gaseous CH2Br, name: bromomethyl radical by binary-encounter-Bethe (BEB) theory on Hartree-Fock orbitals with an ωB97M-V threshold (remark: not checked against measurements) => electron collisional ionisation rate coefficient in a Maxwellian plasma with kT_e = 2 eV 2.6e-16 m³/s, electron collisional ionisation rate coefficient in a Maxwellian plasma with kT_e = 3 eV 1.8e-15 m³/s, electron collisional ionisation rate coefficient in a Maxwellian plasma with kT_e = 5 eV 1.1e-14 m³/s, electron collisional ionisation rate coefficient in a Maxwellian plasma with kT_e = 10 eV 5.2e-14 m³/s
gaseous Li(MeCp), name: (methylcyclopentadienyl)lithium by binary-encounter-Bethe (BEB) theory on Hartree-Fock orbitals with an ωB97M-V threshold (remark: not checked against measurements) => electron collisional ionisation rate coefficient in a Maxwellian plasma with kT_e = 2 eV 1.2e-15 m³/s, electron collisional ionisation rate coefficient in a Maxwellian plasma with kT_e = 3 eV 6.4e-15 m³/s, electron collisional ionisation rate coefficient in a Maxwellian plasma with kT_e = 5 eV 3e-14 m³/s, electron collisional ionisation rate coefficient in a Maxwellian plasma with kT_e = 10 eV 1.3e-13 m³/s
gaseous SbH2(OMe), name: dihydrido(methoxo)antimony by binary-encounter-Bethe (BEB) theory on Hartree-Fock orbitals with an ωB97M-V threshold (remark: not checked against measurements) => electron collisional ionisation rate coefficient in a Maxwellian plasma with kT_e = 2 eV 2.6e-16 m³/s, electron collisional ionisation rate coefficient in a Maxwellian plasma with kT_e = 3 eV 2.1e-15 m³/s, electron collisional ionisation rate coefficient in a Maxwellian plasma with kT_e = 5 eV 1.3e-14 m³/s, electron collisional ionisation rate coefficient in a Maxwellian plasma with kT_e = 10 eV 6.7e-14 m³/s
gaseous ZrCl2I, name: dichloroiodozirconium by binary-encounter-Bethe (BEB) theory on Hartree-Fock orbitals with an ωB97M-V threshold (remark: not checked against measurements; Hartree-Fock's electronic state may differ from DFT's) => electron collisional ionisation rate coefficient in a Maxwellian plasma with kT_e = 2 eV 5.7e-16 m³/s, electron collisional ionisation rate coefficient in a Maxwellian plasma with kT_e = 3 eV 4.2e-15 m³/s, electron collisional ionisation rate coefficient in a Maxwellian plasma with kT_e = 5 eV 2.5e-14 m³/s, electron collisional ionisation rate coefficient in a Maxwellian plasma with kT_e = 10 eV 1.2e-13 m³/s
gaseous Si2H5Cl, name: chlorodisilane by binary-encounter-Bethe (BEB) theory on Hartree-Fock orbitals with an ωB97M-V threshold (remark: not checked against measurements) => electron collisional ionisation rate coefficient in a Maxwellian plasma with kT_e = 2 eV 2.2e-16 m³/s, electron collisional ionisation rate coefficient in a Maxwellian plasma with kT_e = 3 eV 2.1e-15 m³/s, electron collisional ionisation rate coefficient in a Maxwellian plasma with kT_e = 5 eV 1.5e-14 m³/s, electron collisional ionisation rate coefficient in a Maxwellian plasma with kT_e = 10 eV 8.2e-14 m³/s
gaseous AlH(OiPr), name: hydrido(isopropoxo)aluminium by binary-encounter-Bethe (BEB) theory on Hartree-Fock orbitals with an ωB97M-V threshold (remark: not checked against measurements) => electron collisional ionisation rate coefficient in a Maxwellian plasma with kT_e = 2 eV 6.1e-16 m³/s, electron collisional ionisation rate coefficient in a Maxwellian plasma with kT_e = 3 eV 3.5e-15 m³/s, electron collisional ionisation rate coefficient in a Maxwellian plasma with kT_e = 5 eV 1.9e-14 m³/s, electron collisional ionisation rate coefficient in a Maxwellian plasma with kT_e = 10 eV 9.3e-14 m³/s
gaseous WSCl4, name: tetrachlorosulfidotungsten by binary-encounter-Bethe (BEB) theory on Hartree-Fock orbitals with an ωB97M-V threshold (remark: not checked against measurements; Hartree-Fock's electronic state may differ from DFT's) => electron collisional ionisation rate coefficient in a Maxwellian plasma with kT_e = 2 eV 3.1e-16 m³/s, electron collisional ionisation rate coefficient in a Maxwellian plasma with kT_e = 3 eV 3.1e-15 m³/s, electron collisional ionisation rate coefficient in a Maxwellian plasma with kT_e = 5 eV 2.3e-14 m³/s, electron collisional ionisation rate coefficient in a Maxwellian plasma with kT_e = 10 eV 1.3e-13 m³/s
gaseous Al(NH2)3, name: triamidoaluminium by binary-encounter-Bethe (BEB) theory on Hartree-Fock orbitals with an ωB97M-V threshold (remark: not checked against measurements) => electron collisional ionisation rate coefficient in a Maxwellian plasma with kT_e = 2 eV 3.9e-16 m³/s, electron collisional ionisation rate coefficient in a Maxwellian plasma with kT_e = 3 eV 2.8e-15 m³/s, electron collisional ionisation rate coefficient in a Maxwellian plasma with kT_e = 5 eV 1.6e-14 m³/s, electron collisional ionisation rate coefficient in a Maxwellian plasma with kT_e = 10 eV 7.8e-14 m³/s
gaseous LaF2, name: lanthanum difluoride by binary-encounter-Bethe (BEB) theory on Hartree-Fock orbitals with an ωB97M-V threshold (remark: not checked against measurements; Hartree-Fock's electronic state may differ from DFT's) => electron collisional ionisation rate coefficient in a Maxwellian plasma with kT_e = 2 eV 2.4e-15 m³/s, electron collisional ionisation rate coefficient in a Maxwellian plasma with kT_e = 3 eV 8.2e-15 m³/s, electron collisional ionisation rate coefficient in a Maxwellian plasma with kT_e = 5 eV 2.5e-14 m³/s, electron collisional ionisation rate coefficient in a Maxwellian plasma with kT_e = 10 eV 7.2e-14 m³/s
gaseous ScCp, name: (cyclopentadienyl)scandium by binary-encounter-Bethe (BEB) theory on Hartree-Fock orbitals with an ωB97M-V threshold (remark: not checked against measurements; Hartree-Fock's electronic state may differ from DFT's) => electron collisional ionisation rate coefficient in a Maxwellian plasma with kT_e = 2 eV 3.8e-15 m³/s, electron collisional ionisation rate coefficient in a Maxwellian plasma with kT_e = 3 eV 1.4e-14 m³/s, electron collisional ionisation rate coefficient in a Maxwellian plasma with kT_e = 5 eV 4.7e-14 m³/s, electron collisional ionisation rate coefficient in a Maxwellian plasma with kT_e = 10 eV 1.5e-13 m³/s
gaseous SiMe(vinyl), name: methyl(vinyl)silicon by binary-encounter-Bethe (BEB) theory on Hartree-Fock orbitals with an ωB97M-V threshold (remark: not checked against measurements) => electron collisional ionisation rate coefficient in a Maxwellian plasma with kT_e = 2 eV 7.1e-16 m³/s, electron collisional ionisation rate coefficient in a Maxwellian plasma with kT_e = 3 eV 4.2e-15 m³/s, electron collisional ionisation rate coefficient in a Maxwellian plasma with kT_e = 5 eV 2.2e-14 m³/s, electron collisional ionisation rate coefficient in a Maxwellian plasma with kT_e = 10 eV 9.5e-14 m³/s
gaseous ZnMe(NiPr2), name: (diisopropylamido)(methyl)zinc by binary-encounter-Bethe (BEB) theory on Hartree-Fock orbitals with an ωB97M-V threshold (remark: not checked against measurements) => electron collisional ionisation rate coefficient in a Maxwellian plasma with kT_e = 2 eV 8.2e-16 m³/s, electron collisional ionisation rate coefficient in a Maxwellian plasma with kT_e = 3 eV 5.2e-15 m³/s, electron collisional ionisation rate coefficient in a Maxwellian plasma with kT_e = 5 eV 3.1e-14 m³/s, electron collisional ionisation rate coefficient in a Maxwellian plasma with kT_e = 10 eV 1.6e-13 m³/s
gaseous Y(iPr-fmd)2, name: bis(N,N'-diisopropylformamidinato)yttrium by binary-encounter-Bethe (BEB) theory on Hartree-Fock orbitals with an ωB97M-V threshold (remark: not checked against measurements; Hartree-Fock's electronic state may differ from DFT's) => electron collisional ionisation rate coefficient in a Maxwellian plasma with kT_e = 2 eV 7.4e-15 m³/s, electron collisional ionisation rate coefficient in a Maxwellian plasma with kT_e = 3 eV 2.4e-14 m³/s, electron collisional ionisation rate coefficient in a Maxwellian plasma with kT_e = 5 eV 8.8e-14 m³/s, electron collisional ionisation rate coefficient in a Maxwellian plasma with kT_e = 10 eV 3.6e-13 m³/s
gaseous Zr(OiPr), name: isopropoxozirconium by binary-encounter-Bethe (BEB) theory on Hartree-Fock orbitals with an ωB97M-V threshold (remark: not checked against measurements; Hartree-Fock's electronic state may differ from DFT's) => electron collisional ionisation rate coefficient in a Maxwellian plasma with kT_e = 2 eV 3e-15 m³/s, electron collisional ionisation rate coefficient in a Maxwellian plasma with kT_e = 3 eV 1.2e-14 m³/s, electron collisional ionisation rate coefficient in a Maxwellian plasma with kT_e = 5 eV 4.2e-14 m³/s, electron collisional ionisation rate coefficient in a Maxwellian plasma with kT_e = 10 eV 1.4e-13 m³/s
gaseous B(vinyl)2, name: divinylboron by binary-encounter-Bethe (BEB) theory on Hartree-Fock orbitals with an ωB97M-V threshold (remark: not checked against measurements) => electron collisional ionisation rate coefficient in a Maxwellian plasma with kT_e = 2 eV 1e-15 m³/s, electron collisional ionisation rate coefficient in a Maxwellian plasma with kT_e = 3 eV 4.8e-15 m³/s, electron collisional ionisation rate coefficient in a Maxwellian plasma with kT_e = 5 eV 2.1e-14 m³/s, electron collisional ionisation rate coefficient in a Maxwellian plasma with kT_e = 10 eV 9.1e-14 m³/s
gaseous ZnEt2(thf), name: diethyl(tetrahydrofuran)zinc by binary-encounter-Bethe (BEB) theory on Hartree-Fock orbitals with an ωB97M-V threshold (remark: not checked against measurements) => electron collisional ionisation rate coefficient in a Maxwellian plasma with kT_e = 2 eV 6.9e-16 m³/s, electron collisional ionisation rate coefficient in a Maxwellian plasma with kT_e = 3 eV 4.9e-15 m³/s, electron collisional ionisation rate coefficient in a Maxwellian plasma with kT_e = 5 eV 3.1e-14 m³/s, electron collisional ionisation rate coefficient in a Maxwellian plasma with kT_e = 10 eV 1.7e-13 m³/s
gaseous Fe(CO)4(NH3), name: amminetetracarbonyliron by binary-encounter-Bethe (BEB) theory on Hartree-Fock orbitals with an ωB97M-V threshold (remark: not checked against measurements; its ionization threshold is unsure; Hartree-Fock's electronic state may differ from DFT's) => electron collisional ionisation rate coefficient in a Maxwellian plasma with kT_e = 2 eV 6.4e-16 m³/s, electron collisional ionisation rate coefficient in a Maxwellian plasma with kT_e = 3 eV 3.3e-15 m³/s, electron collisional ionisation rate coefficient in a Maxwellian plasma with kT_e = 5 eV 1.7e-14 m³/s, electron collisional ionisation rate coefficient in a Maxwellian plasma with kT_e = 10 eV 9.1e-14 m³/s
gaseous N2H2, name: diazene by binary-encounter-Bethe (BEB) theory on Hartree-Fock orbitals with an ωB97M-V threshold (remark: not checked against measurements) => electron collisional ionisation rate coefficient in a Maxwellian plasma with kT_e = 2 eV 8.3e-17 m³/s, electron collisional ionisation rate coefficient in a Maxwellian plasma with kT_e = 3 eV 6.8e-16 m³/s, electron collisional ionisation rate coefficient in a Maxwellian plasma with kT_e = 5 eV 4.5e-15 m³/s, electron collisional ionisation rate coefficient in a Maxwellian plasma with kT_e = 10 eV 2.5e-14 m³/s
gaseous SnCl3(OPh), name: trichloro(phenoxo)tin by binary-encounter-Bethe (BEB) theory on Hartree-Fock orbitals with an ωB97M-V threshold (remark: not checked against measurements) => electron collisional ionisation rate coefficient in a Maxwellian plasma with kT_e = 2 eV 5.7e-16 m³/s, electron collisional ionisation rate coefficient in a Maxwellian plasma with kT_e = 3 eV 4.5e-15 m³/s, electron collisional ionisation rate coefficient in a Maxwellian plasma with kT_e = 5 eV 3e-14 m³/s, electron collisional ionisation rate coefficient in a Maxwellian plasma with kT_e = 10 eV 1.6e-13 m³/s
gaseous HfEtCl, name: chloro(ethyl)hafnium by binary-encounter-Bethe (BEB) theory on Hartree-Fock orbitals with an ωB97M-V threshold (remark: not checked against measurements; Hartree-Fock's electronic state may differ from DFT's; the spin-orbit correction may lower a closed shell slightly too much) => electron collisional ionisation rate coefficient in a Maxwellian plasma with kT_e = 2 eV 1.2e-15 m³/s, electron collisional ionisation rate coefficient in a Maxwellian plasma with kT_e = 3 eV 6.3e-15 m³/s, electron collisional ionisation rate coefficient in a Maxwellian plasma with kT_e = 5 eV 2.9e-14 m³/s, electron collisional ionisation rate coefficient in a Maxwellian plasma with kT_e = 10 eV 1.2e-13 m³/s
gaseous (CF3)2CHOH, name: hexafluoroisopropanol by binary-encounter-Bethe (BEB) theory on Hartree-Fock orbitals with an ωB97M-V threshold (remark: not checked against measurements) => electron collisional ionisation rate coefficient in a Maxwellian plasma with kT_e = 2 eV 2.5e-17 m³/s, electron collisional ionisation rate coefficient in a Maxwellian plasma with kT_e = 3 eV 3.6e-16 m³/s, electron collisional ionisation rate coefficient in a Maxwellian plasma with kT_e = 5 eV 4.3e-15 m³/s, electron collisional ionisation rate coefficient in a Maxwellian plasma with kT_e = 10 eV 3.9e-14 m³/s
gaseous Ga(MeCp)Me, name: methyl(methylcyclopentadienyl)gallium by binary-encounter-Bethe (BEB) theory on Hartree-Fock orbitals with an ωB97M-V threshold (remark: not checked against measurements) => electron collisional ionisation rate coefficient in a Maxwellian plasma with kT_e = 2 eV 1.3e-15 m³/s, electron collisional ionisation rate coefficient in a Maxwellian plasma with kT_e = 3 eV 6.9e-15 m³/s, electron collisional ionisation rate coefficient in a Maxwellian plasma with kT_e = 5 eV 3.4e-14 m³/s, electron collisional ionisation rate coefficient in a Maxwellian plasma with kT_e = 10 eV 1.5e-13 m³/s
gaseous Co(CO)3(NO), name: tricarbonyl(nitrosyl)cobalt by binary-encounter-Bethe (BEB) theory on Hartree-Fock orbitals with an ωB97M-V threshold (remark: not checked against measurements; its ionization threshold is unsure; Hartree-Fock's electronic state may differ from DFT's; spin-contaminated) => electron collisional ionisation rate coefficient in a Maxwellian plasma with kT_e = 2 eV 2.1e-16 m³/s, electron collisional ionisation rate coefficient in a Maxwellian plasma with kT_e = 3 eV 1.5e-15 m³/s, electron collisional ionisation rate coefficient in a Maxwellian plasma with kT_e = 5 eV 9.6e-15 m³/s, electron collisional ionisation rate coefficient in a Maxwellian plasma with kT_e = 10 eV 5.9e-14 m³/s
gaseous Ge(OH)2, name: dihydroxogermanium by binary-encounter-Bethe (BEB) theory on Hartree-Fock orbitals with an ωB97M-V threshold (remark: not checked against measurements) => electron collisional ionisation rate coefficient in a Maxwellian plasma with kT_e = 2 eV 1.3e-16 m³/s, electron collisional ionisation rate coefficient in a Maxwellian plasma with kT_e = 3 eV 1.1e-15 m³/s, electron collisional ionisation rate coefficient in a Maxwellian plasma with kT_e = 5 eV 7.6e-15 m³/s, electron collisional ionisation rate coefficient in a Maxwellian plasma with kT_e = 10 eV 4.2e-14 m³/s